First-principles data

BiNY$_{2}$ in P4/nmm, biaxially strained by +2% in the (110) plane by HSE06 hybrid DFT => energy relative to the unstrained structure 10.30 meV per atom, average in-plane normal stress (+ tensile, − compressive) 3.386 GPa
C$_{2}$Mg in P4$_{2}$/mnm, +1.6% (110) biaxial strain, out-of-plane dimension fixed by DFT (PBEsol) => energy relative to the unstrained structure 3.577 meV per atom, average in-plane normal stress (+ tensile, − compressive) 3.056 GPa
HfZr2S2Se4 in P3m1, -1.5% biaxial strain in the (0001) plane by rVV10 => energy relative to the unstrained structure 4.920 meV per atom, average in-plane normal stress (+ tensile, − compressive) -2.157 GPa
Cs2Na2Mg4SbAs3 in I4mm, -1.2% biaxial strain in the (001) plane by WC => energy relative to the unstrained structure 1.583 meV per atom, average in-plane normal stress (+ tensile, − compressive) -0.726 GPa